When the Al-terminated γ-TiAl(110) surface reaction TiBr$_{4}$* + Al(CH$_{3}$CH(CH$_{2}$)CH$_{3}$)3* → TiBr$_{3}$* + Al(CH$_{3}$CH(CH$_{2}$)CH$_{3}$)3Br* is calculated with rev-vdW-DF2 (remark: this method puts whole depositions too far uphill), the ΔE$_{rxn}$ (species adsorbed separately) is 0.16 eV.
When the reaction C5H13O2Si* → C3H7* + C2H6O2Si* at a full inhibitor layer of trimethoxy(propyl)silane (bound by Si(nPr)(OMe)3 → SiC5H13O2* + CH2O* + ½ H2; 2.0 per nm²) on bare W(110) slab (slab cell with a surface area of 1.48 nm²) is calculated with r2SCAN+rVV10 (remark: this method missed its lab check on layers' densities and losses; the products may lie far above their lowest places), the energy of reaction to the adsorbed products is 1.09 eV.
When CH$_{2}$CC* → CH$_{2}$* + C2* on Si-terminated RhSi(011) (MnP type, lattice parameters b < a < c) is calculated with RPBE//rev-vdW-DF2 (remark: not checked against measurements), the ΔE$_{rxn}$ (species adsorbed separately) is 0.67 eV.
We ran rev-vdW-DF2//r2SCAN+rVV10 on the reaction N-AlMe(OiPr)* + N → N-AlMe(OCMe2)* + NH (hydrogen abstraction by a radical; following N-H* + AlMe2(OiPr) → N-AlMe(OiPr)* + CH4; the grafted Al is bonded to one N and one NH2 of the surface) on (10-10)-oriented AlN functionalized with a single NH$_{2}$ at every surface Al site and a single H at every surface N site (lateral cell size 0.93 nm²) (remark: not checked against measurements) and found that its energy of the separated products relative to the separated reactants is 0.31 eV, its reaction energy from isolated reactants to adsorbed products (before desorption) is 0.03 eV and its energy cost of releasing the product molecule from the surface into the gas phase is 0.28 eV.